Benchmark for PF5 (P63/mmc)

Lattice constant c: calculated: r2SCAN+D3(BJ) 5.936 Å | lab: 6.176 Å (hexagonal, frozen solid)